Sc4Mg (I4/mmm) was studied in DFT-r2SCAN, where its magnetic moment per atom equals 0.54 Bohr magnetons per atom.
Within DFT-r2SCAN, Mo1 Pt1 (P4/mmm) is found to have a magnetic moment per atom of 0.00 Bohr magnetons per atom.
C1 Cr1 V1 (P2₁/c) was studied in DFT-r2SCAN, where its magnetic moment per atom equals 0.00 Bohr magnetons per atom.
Within r²SCAN+U, Na2CuV2O4F6·2H2O (P21/c) is found to have a magnetic moment per atom of 0.05 Bohr magnetons per atom.
O12 Pt2 Y5 (C2/m) was studied in DFT-r2SCAN, where its magnetic moment per atom equals 0.05 Bohr magnetons per atom.
Th2FeB10 (Pbam) was studied in DFT-r2SCAN, where its magnetic moment per atom equals 0.00 Bohr magnetons per atom.
Ac2 Cs3 S6 U1 (C2/m) was studied in r²SCAN+rVV10, where its magnetic moment per atom equals 0.00 Bohr magnetons per atom.
Within r²SCAN+rVV10, Rb2 Te4 U1 (I4/mmm) is found to have a magnetic moment per atom of 0.00 Bohr magnetons per atom.
Within DFT-r2SCAN, Cu1 Mn1 O8 Pu2 (Cmmm) is found to have a magnetic moment per atom of 0.67 Bohr magnetons per atom.
Fe2 O6 Sn1 Tl1 (P1) was studied in r²SCAN+U, where its magnetic moment per atom equals 0.10 Bohr magnetons per atom.
Within DFT-r2SCAN, Cl4 Na2 Np1 O2 (C2/m) is found to have a magnetic moment per atom of 0.11 Bohr magnetons per atom.
Cu1 I1 O6 Tl1 (P312) was studied in DFT-r2SCAN, where its magnetic moment per atom equals 0.12 Bohr magnetons per atom.